[r2SCAN-D4//ωB97X-D3(BJ)] the gas-phase dissociative ionization e⁻ + NbI → Nb + I⁺ + 2 e⁻ (remark: not checked against measurements; includes a large, rough spin-orbit shift): thermochemical threshold at 0 K = 13.55 eV